## bixbyite yttria, Si substituting for Y (SiY), 6-coordinate Y site, mean Y–O bond length 2.28 Å, spin-only moments 0 μB (charge +1) and 1 μB (charge 0)
DFT (r2SCAN) results
remark: one charge is never the lowest (negative U); the host also self-traps holes; such values missed their lab check
emission linewidth at 0 K for hole capture by the 0 charge state: 0.52 eV

## tetragonal SrTiO3 (space group I4/mcm), Hg on Ti's site, net spin 1 μB at charge -1 and 0 μB at charge -2
hybrid DFT (HSE06) results
remark: one charge is never the lowest (negative U); depends on the cell's size; may include a distortion of the host itself; such values missed their lab check
PL band width W(0 K) for electron capture by the -1 state: 0.51 eV

## silicon, S–S complex (SSi–SSi), N↑ − N↓ equivalent to 1 μB at q = +1 and 0 μB at q = 0
HISS results
remark: depends on the cell's size; such values missed their lab check
PL band width W(0 K) for electron capture by the +1 state: 0.04 eV
emission linewidth at 0 K for hole capture by the 0 charge state: 0.04 eV

## α-aluminum oxide, As substituting for O (AsO), N↑ − N↓ equivalent to 0 μB at q = +5 and 1 μB at q = +4
DFT (r2SCAN) results
remark: it has rearranged away from the named sites; an unsure charge correction; such values missed their lab check
PL band width W(0 K) for electron capture by the +5 state: 0.68 eV

## m-zirconium dioxide, Ag substituting for Zr (AgZr), N↑ − N↓ equivalent to 1 μB at q = -2 and 0 μB at q = -3
HISS results
remark: such values missed their lab check
PL band width W(0 K) for electron capture by the -2 state: 0.50 eV

## monoclinic hafnia, Si–W complex (SiHf–WHf), N↑ − N↓ equivalent to 0 μB at q = +2 and 1 μB at q = +1
HISS results
remark: the host also self-traps holes; such values missed their lab check
emission linewidth at 0 K for hole capture by the +1 charge state: 0.56 eV

## rutile titania (space group P42/mnm), vanadium substituting for Ti, N↑ − N↓ equivalent to 0 μB at q = +1 and 1 μB at q = 0
HISS results
remark: depends on the cell's size; such values missed their lab check
PL band width W(0 K) for electron capture by the +1 state: 0.62 eV

## beta-Si3N4 (space group P63/m), Ti on Si's site next to a vacancy of N, on the N site with 3 Si neighbours at a mean 1.73 Å, net spin 0 μB at charge +1 and 1 μB at charge 0
hybrid DFT (HSE06) results
remark: such values missed their lab check
PL band width W(0 K) for electron capture by the +1 state: 0.55 eV
emission linewidth at 0 K for hole capture by the 0 charge state: 0.55 eV

## beta-gallium(III) oxide (space group C2/m), Cd substituting for Ga (CdGa), 6-coordinate Ga site, mean Ga–O bond length 2.00 Å, spin-only moments 2 μB (charge +1) and 1 μB (charge 0)
DD-r2SCAN results
remark: such values missed their lab check
PL band width W(0 K) for electron capture by the +1 state: 0.55 eV

## 4H-silicon carbide (space group P63mc), Be–Ti complex (BeSi–TiSi), first defect on the hexagonal (h) and second on the cubic (k) Si site, net magnetic moment 1 μB when the charge is -1 and 0 μB when it is -2
hybrid DFT (HSE06) results
remark: such values missed their lab check
PL band width W(0 K) for electron capture by the -1 state: 0.53 eV

## zinc-blende InP (space group F-43m), Rh on In's site, net spin 2 μB at charge 0 and 3 μB at charge -1
DD-r2SCAN results
remark: the spin is unsure; such values missed their lab check
PL band width W(0 K) for electron capture by the 0 state: 0.14 eV
emission linewidth at 0 K for hole capture by the -1 charge state: 0.13 eV

## HfZrO4 (space group Pc), Ag on Hf's site, net spin 1 μB at charge 0 and 0 μB at charge -1
HISS results
remark: such values missed their lab check
PL band width W(0 K) for electron capture by the 0 state: 0.65 eV